Calculated properties

GaN, Na incorporated on the Ga sublattice (NaGa), charge -1, spin 1/2, about Cs symmetry, nucleus: Ga with 4 N at 1.93 to 1.94 Å, 1.94 Å from the atom with the most spin, mean of 2 alike | HSE06 | ⁶⁹Ga quadrupole coupling constant 15.1 MHz | η_EFG 0.21 | ∫(ρ↑ − ρ↓) dV over the atom's Voronoi cell -0.007 electrons | s-orbital spin population in the atom's PAW sphere -0.006 electrons | p contribution to the site's PAW-sphere spin magnetisation -0.012 electrons | d-orbital spin population in the atom's PAW sphere 0.009 electrons